{"formula": "hydroxylated m-HfO2(-111) slab with 2.3 singly coordinated and 2.3 bridge-bonded OH groups per nm² of surface", "case": "O atom (in C5CrO5; bonded to C; O-C 1.15 Å) of the adsorbed product of the step Cr(CO)6 → Cr(CO)5* + CO, coverage 0.76 per nm²", "xc": "r2SCAN ΔSCF on r2SCAN+rVV10 geometries", "remark": "its lab check passed, but had no case like this; the product may have lower forms", "initial-state O 1s chemical shift referenced to the substrate signal [eV]": 2.02}